Calculated properties

Compound & Space group & Case & Method & Remark & Result \\
\hline
intermetallic Ag3Ni3Sn2 & Pmm2 & - & GGA-PBE & - & near-Fermi-level density of states (DOS, window half-width ≈ 0.2 eV) 0.661 states/eV per atom \\
GeHfO4 & P-6m2 & - & GGA-PBEsol & without LO-TO splitting & highest Γ-point phonon frequency 1033 cm⁻¹ \\
PbMgS2 & R3m & at 1.5 GPa & LDA & - & harmonic mean of the directional hole effective masses 0.669 m_0 \\
intermetallic Mg14ZnSn & Amm2 & - & revTPSS & - & near-Fermi-level density of states (DOS, window half-width ≈ 0.4 eV) 0.392 states/eV per atom \\
Ga2TeSe & R3m & - & SevenNet-0+D3(BJ) (machine-learned potential) & without LO-TO splitting & highest Γ-point phonon frequency 271 cm⁻¹ \\
barium ruthenium lead oxide (Ba2RuPbO6) & P4/mmm & +2.4% uniaxial strain parallel to [100] & SevenNet-0 (machine-learned potential) & - & E_strained − E_unstrained 3.855 meV/atom; axial stress under uniaxial loading (tensile positive) 3.311 GPa \\
potassium tin oxide (KSnO3) & P4mm & - & GGA-PBEsol & - & ΔEf -1.3 eV per atom \\
intermetallic TaMoCo3Ni3 & Pm & (001) biaxial strain, ε = -0.75% & GGA-PBEsol & - & calculated VBM–CBM gap 0.0 eV \\